Calculated properties

## thorium monosilicide (ThSi) (space group Pnma), (211) slab
PBEsol results
surface energy σ: 1.39 J m⁻²

## NbCoSn (space group F-43m), (110) surface, no spin
r²SCAN results
surface energy σ: 2.29 J m⁻²

## magnesium chromate (MgCrO$_{4}$) (space group Cmcm), (112) slab, spin-restricted
r²SCAN results
surface energy σ: 0.56 J m⁻²

## beta-Zn2V2O7 (space group C2/m), (13-1) surface
r²SCAN results
remark: perhaps lowered by a distortion
surface energy σ: 0.64 J m⁻²

## Sr$_{2}$BeO$_{3}$ (100) surface (space group Cmce)
r²SCAN results
surface energy σ: 0.94 J m⁻²

## LiCaP (100) surface (space group Pnma)
r²SCAN results
surface energy σ: 0.95 J m⁻²

## K$_{2}$CaBr$_{4}$ (010) surface (space group Pbam)
r²SCAN results
surface energy σ: 0.23 J m⁻²

## Ag$_{2}$ZrTeO$_{6}$ (0001) surface (space group R3)
r²SCAN results
surface energy σ: 0.32 J m⁻²

## FePt2Be (space group I4/mmm), (001) surface
r²SCAN results
surface energy σ: 2.03 J m⁻²

## CuAu-I ordered In$_{0.5}$Ga$_{0.5}$As (110) surface (space group P-4m2)
r2SCAN+rVV10 results
surface energy σ: 0.91 J m⁻²

## Zn$_{3}$TeS$_{2}$ (010) surface (space group Cc)
r²SCAN results
surface energy σ: 0.36 J m⁻²

## Th$_{2}$RuSi$_{3}$ (101) surface (space group Imm2)
r²SCAN results
surface energy σ: 1.49 J m⁻²